4H-SiC [P63mc], pair made of F replacing C and an O interstitial defect, 4H polytype, charge 0, spin 1/2, on the quasi-cubic site of C, about Cs symmetry, nucleus: Si with 4 C at 1.87 to 1.90 Å, 3.06 Å from the atom with the most spin
functional: DD-PBE0 on HSE06 geometries
remark: probably depends on the cell's size
atomic spin population (Voronoi partitioning): 0.026 electrons